Simulation summary

CNZr3 [R3m] / DFT (PBEsol) (remark: doubtful: it includes the strain energy of another functional's geometry) / formation energy: -1.21 eV atom⁻¹
PbBr2, sheet, two layers, parallel, Br over a deeper Br / r2SCAN meta-GGA / conduction band minimum below the vacuum level: 4.15 eV